DFT-r2SCAN predicts that B2AsP (space group Pna21) has an electronic part of the relative permittivity at the r²SCAN level of 9.03. DFT-r2SCAN predicts that ordered Cd0.25Zn0.75Te (space group I-42m, no. 121) has an electronic part of the relative permittivity at the r²SCAN level of 7.77.